DFT results

tetragonal Y3AgAu2 (P4/mmm, #123)
functional: r²SCAN
formation enthalpy: -0.72 eV atom⁻¹

trigonal Ta6CN (P-31c, #163)
functional: r²SCAN
Ta 5d projected DOS at the Fermi level (states/eV per Ta atom): 0.94
C 2p projected DOS at the Fermi level (states/eV per C atom): 0.073
N 2p projected DOS at the Fermi level (states/eV per N atom): 0.042

C9H11BO4 (P-1)
functional: HSE
calculated bandgap: 4.68 eV

tetragonal LaIrAs (I41md, #109), Mössbauer hyperfine parameters of 193Ir
functional: r²SCAN
Ir isomer shift δ (vs. Ir metal): 0.31 mm/s

tetragonal PtCu4Au5 (P4/mmm, #123)
functional: r²SCAN
Im ε_inter at ħω = 3 eV: 7.9
Im ε_inter at ħω = 5 eV: 4.9

monoclinic Ba3Ge2As4 (C2/c, #15)
functional: r2SCAN+rVV10
electric field gradient V_zz at Ge: 8.79 ×10²¹ V/m²
asymmetry parameter of the electric field gradient at Ge: 0.87
magnitude of the Ge quadrupole coupling constant: 41.7 MHz
Ge NQR frequency ν_NQR (highest line): 6.49 MHz

monoclinic RbMgPuTe3 (P21/m, #11)
functional: r2SCAN+rVV10
calculated bandgap: 0.46 eV

IrAgZn2 (P4/mmm)
functional: r²SCAN
volume per atom: 14.3 A^3/atom

Fr2In3 (I4/mmm)
functional: r²SCAN
optical dielectric constant (real part, 633 nm): 1.4
Im(ε) at 633 nm: 20

C12H10Br2N2Zn (P-1)
functional: r2SCAN+rVV10
hull distance: 197 meV atom⁻¹
atomisation energy per atom: 4.94 eV atom⁻¹
crystallographic density D_x: 2.15 g cm⁻³

triclinic UI2Br4 (P-1, #2)
functional: r2SCAN+rVV10
nearest-neighbour U–Br distance: 2.63 Å
nearest-neighbour U–I distance: 2.85 Å

CrNiRu (P21/m)
functional: r²SCAN
density of states at the Fermi level: 0.86 per eV per atom